DFT (r2SCAN) predicts that double perovskite Ba2LuSbO6 (at a temperature of 300 K) has a percentage ratio of third-order to harmonic forces under classical thermal sampling of 14, a four-phonon share of heat-carrying phonon scattering in per cent of 17 and a percentage contribution of tunneling to thermal conductivity of 5.